1. O-loss channel forming SnI₂⁻ in DEA to gaseous SnOI₂: CCSD(T)//ωB97X-D3(BJ) (remark: not checked against measurements) thermodynamic threshold energy at 0 K 0.76 eV
2. indium gallium oxide (amorphous, 1 In per 1 Ga), O atom (bonded to 2 In and 1 Ga; 2.81 Å from the defect) at an O vacancy (charge +2; the missing O was bonded to 1 In and 3 Ga; nearest metals In at 2.0 Å, Ga at 2.3 Å, Ga at 2.5 Å, Ga at 2.6 Å and Ga at 2.9 Å): HSE06 on r2SCAN geometries (remark: such values missed their lab check; a learned potential made the glass) ¹⁷O quadrupolar coupling constant C_Q 6.28 MHz
3. gas-phase reaction Co(triaz)2 → Co(triaz) + triaz, triaz: 1,3-diisopropyltriazenido: r2SCAN-D4//PBE0-D3(BJ) (remark: not checked against measurements; a ground state's spin is unsure) bond dissociation enthalpy (BDE) at 298 K 350.4 kJ/mol
4. gas-phase dissociative ionization e⁻ + Ru(OMe) → Ru + OCH3⁺ (rearranged) + 2 e⁻: r2SCAN-D4//ωB97X-D3(BJ) (remark: not checked against measurements; an atom's spin-orbit lowering may be too small) thermodynamic threshold energy at 0 K 10.25 eV
5. vacant O site near the boundary between non-crystalline HfO₂ and non-crystalline SiO₂, 3-coordinated site (all Hf) in amorphous HfO₂, 5.5 Å away from interface 1: HSE06 (remark: one site in one model; a lower structure may be missing; this method missed its lab check) ε_vert(+2→+1) − E_VBM(a-HfO₂) 4.91 eV, lattice relaxation energy following the vertical +2 → +1 transition 1.19 eV, ε_vert(+1→+2) − E_VBM(a-HfO₂) 2.45 eV, lattice relaxation energy following the vertical +1 → +2 transition 1.27 eV, mass-weighted atomic displacement on charge capture or emission, ΔQ (+2/+1) 6.0 amu^½ Å
6. HCHO adsorbed on α-quartz SiO2(0001) with 9.7 geminal silanols per nm², coverage 0.70 per nm², reacted: CH3O2 (with OH from the surface, on Si): RPBE-D3//r2SCAN+rVV10 (remark: the same calculation in r2SCAN+rVV10 missed its lab check; other products may be lower) reactive adsorption energy from the gas (negative if exothermic) -0.48 eV
7. gas-phase reaction PtF4 → PtF3 + F: r2SCAN-D4//PBE0-D3(BJ) (remark: not checked against measurements; spin-orbit coupling is treated only roughly) reaction enthalpy at 298 K 337.5 kJ/mol
8. single scandium solute atom on a substitutional site 2.1 Å below the (0001) surface of ruthenium: RPBE on rescaled rev-vdW-DF2 geometries (remark: the same calculation in rev-vdW-DF2 missed its lab check on pure metals) substitution energy E_sub (Sc on the Ru site, elemental solid reference states) -0.48 eV, solute segregation energy (zero at the corresponding site 4.2 Å deep, negative where this site is more stable) -0.39 eV
9. bare Mo(110) slab, trichloro(propyl)silane adsorbed, slab cell with a surface area of 1.12 nm²: r2SCAN+rVV10 shortest adsorbate–surface Cl–Mo distance (Cl of the adsorbate, Mo of the surface) 2.70 Å, adsorbate net charge from Bader analysis -0.15 e
10. In-Ga-Zn oxide (amorphous, 5:1:6 metal atomic ratio), O atom (bonded to 2 In and 2 Zn; 2.30 Å from the defect) at an O vacancy holding one H (charge -1; as H on metal; the missing O was bonded to 2 In and 2 Zn; nearest metals In at 1.6 Å, In at 1.9 Å, In at 2.5 Å, Zn at 2.5 Å and Zn at 2.8 Å): r2SCAN (remark: such values missed their lab check; a learned potential made the glass; it may ionize in a larger cell; metals trap two of the electrons, and in HSE06 such forms are almost never as stable as charge +1; includes a lasting rearrangement of the glass) ¹⁷O quadrupolar coupling constant C_Q 3.19 MHz, EFG asymmetry parameter η 0.50
11. bare W(110) slab, reaction HfI4 → HfI3* + I* at a full inhibitor layer of bis(dimethylamino)dimethylsilane (bound by SiMe2(NMe2)2 → SiC4H12N* + C2H6N*; 1.3 per nm²), slab cell with a surface area of 1.48 nm²: r2SCAN+rVV10 (remark: the inhibitors move aside, over an unknown barrier) Bader net atomic charge of the reacting Hf at the saddle point 1.53 e, Bader net atomic charge of the reacting I at the saddle point -0.43 e
12. isolated neutral La–Au atom pair, most stable electronic state found: scalar-relativistic r2SCAN HOMO energy at 0.9 Å -2.47 eV, HOMO energy at 1 Å -2.36 eV, HOMO energy at 1.1 Å -2.79 eV, HOMO energy at 1.2 Å -3.03 eV, HOMO energy at 1.3 Å -3.11 eV, HOMO energy at 1.4 Å -3.10 eV